Simulation summary

At the HSE06 ΔSCF on r²SCAN geometries level, an As vacancy next to Ga-site Cu in GaAs (gallium arsenide) (charge +1, atom: Cu with 3 As at 2.30 Å, part of the defect) (remark: such values missed their lab check, which had only other elements; one k-point can split like atoms by about 0.3 eV) shows a Cu 2p core-level binding energy shift relative to substitutional Cu on the Ga site in charge state -2 of 0.93 eV.